Calculated properties

K at the Rb position in RbCd4As3 (rubidium cadmium arsenide) in R-3m, #166 (1 in 4) was studied in LAK, where its density of states within about 0.4 eV of the Fermi level equals 0.029 states/eV per atom.